Computed values

When Cu2PdSi in Cmcm is calculated with DFT-r2SCAN, the intraband plasma frequency is 4.53 eV, the square root of the mean-square Fermi velocity is 6.14 ×10⁵ m/s, the ρ0 × λ is 15.9 ×10⁻¹⁶ Ω m², the smallest principal plasma frequency is 4.17 eV, the largest principal plasma frequency is 4.69 eV and the resistivity–mean free path product along the best axis is 14.7 ×10⁻¹⁶ Ω m².
We ran DFT-r2SCAN on Sr2BiIn3O8 in R3m and found that its C11 is 159 GPa, its C12 is 87.2 GPa, its C13 is 65.3 GPa, its C33 is 138 GPa, its C44 is 18.0 GPa and its C14 is 2.7 GPa.
When Ir6GaAl5 in Cmmm is calculated with DFT-r2SCAN, the elastic shear modulus is 114 GPa, the tensile modulus is 297 GPa, the Poisson's coefficient ν is 0.30, the volumetric mass density is 13.9 g/cc, the bulk modulus −V(∂P/∂V) is 252 GPa and the universal anisotropy is 0.21.
We ran DFT-r2SCAN on the niobium gallium germanide Nb5GaGe2 in I4/mcm, No. 140 and found that its electronic DOS at the Fermi energy is 0.27 per eV per atom.